Computed values

1. K₂MnSe₂ (Ibam, No. 72), temperature: 300, mass of: K, mass: 133.0: Boltzmann equation in r2SCAN, with K's mass set to 133 mean width of the phonons, as a share of their frequency, at 300 K by the Boltzmann equation in r2SCAN, with one element's mass changed 3.61 %, share of the lattice thermal conductivity that is tunnelling between modes at 300 K by the Boltzmann equation in r2SCAN, with one element's mass changed 10.77 %, share of the heat-carrying phonons' scattering that is by four-phonon collisions at 300 K by the Boltzmann equation in r2SCAN, with one element's mass changed 12.9 %, free path beyond which half of the heat is carried at 300 K by the Boltzmann equation in r2SCAN, with one element's mass changed 15.3 nm
2. Zr₃PtC (Cmcm, No. 63), temperature: 300, mass of: C, mass: 1.0: Boltzmann equation in r2SCAN, with C's mass set to 1 mean width of the phonons, as a share of their frequency, at 300 K by the Boltzmann equation in r2SCAN, with one element's mass changed 0.93 %, share of the lattice thermal conductivity that is tunnelling between modes at 300 K by the Boltzmann equation in r2SCAN, with one element's mass changed 1.98 %, share of the heat-carrying phonons' scattering that is by four-phonon collisions at 300 K by the Boltzmann equation in r2SCAN, with one element's mass changed 3.5 %, free path beyond which half of the heat is carried at 300 K by the Boltzmann equation in r2SCAN, with one element's mass changed 61.9 nm
3. Y₄AuTe₃ (R-3m, No. 166), temperature: 300, mass of: Au, mass: 127.6: Boltzmann equation in r2SCAN+rVV10, with Au's mass set to 127.6 mean width of the phonons, as a share of their frequency, at 300 K by the Boltzmann equation in r2SCAN, with one element's mass changed 1.48 %, share of the lattice thermal conductivity that is tunnelling between modes at 300 K by the Boltzmann equation in r2SCAN, with one element's mass changed 6.90 %, share of the heat-carrying phonons' scattering that is by four-phonon collisions at 300 K by the Boltzmann equation in r2SCAN, with one element's mass changed 11.2 %, free path beyond which half of the heat is carried at 300 K by the Boltzmann equation in r2SCAN, with one element's mass changed 17.2 nm
4. CdMnAl₄S₈ (P-4, No. 81), temperature: 300, mass of: Cd, mass: 65.4: Boltzmann equation in r2SCAN+rVV10, with Cd's mass set to 65.4 mean width of the phonons, as a share of their frequency, at 300 K by the Boltzmann equation in r2SCAN, with one element's mass changed 0.90 %, share of the lattice thermal conductivity that is tunnelling between modes at 300 K by the Boltzmann equation in r2SCAN, with one element's mass changed 2.00 %, share of the heat-carrying phonons' scattering that is by four-phonon collisions at 300 K by the Boltzmann equation in r2SCAN, with one element's mass changed 10.0 %, free path beyond which half of the heat is carried at 300 K by the Boltzmann equation in r2SCAN, with one element's mass changed 114.6 nm